orthorhombic Mg$_2$MnO$_3$ [Immm], Al on the Mn site (AlMn), 1 out of 6 / PBEsol (remark: doubtful: it relaxed to a cell whose proportions differ from the given one's by over 8%) / net spin magnetic moment per cell: 4.45 Bohr magnetons / maximum site-projected spin moment: 4.068 Bohr magnetons
orthorhombic TaNb$_{15}$ [Cmmm], neutral vacancy on the Nb sublattice (VNb) (site 4 of 7), niobium-rich, 32 atoms/cell / PBEsol / E$_{form}$: 3.03 eV
orthorhombic HfWSi [Pnma], neutral vacancy on the Hf sublattice (VHf), 24-atom simulation cell / HSE06 / density of electronic states g(E) within roughly 0.4 eV on either side of the Fermi level: 0.233 states/eV per atom
tetragonal Mn$_3$FeAl$_4$ [P4/mmm], Co on the Fe site (CoFe), 1 out of 4 / PBEsol (remark: doubtful) / net spin magnetic moment per cell: 24.38 Bohr magnetons
rhombohedral CdCN$_2$ [R$\bar{3}$m], (11$\bar{2}$0) slab, 8.8 Å thick / PET-OMAD-S (machine-learned potential) / γ$_{surf}$: 0.47 J m-2
trigonal YCuAl [P31m], Pb on the Al site (PbAl), 1 out of 9 / LDA (VWN) / density of electronic states g(E) within roughly 0.4 eV on either side of the Fermi level: 0.565 states/eV per atom
tetragonal AgCuHgSnTe$_4$ [I$\bar{4}$], Pd on the Cu site (PdCu), 1 out of 5 / r2SCAN+rVV10 / calculated E$_{gap}$ (HOMO-LUMO): 0.000 eV
Zr$_3$Se$_4$Te$_2$, S on the Te site (STe) in a sheet, doped with 10% sulfur / r2SCAN / EA: 5.01 eV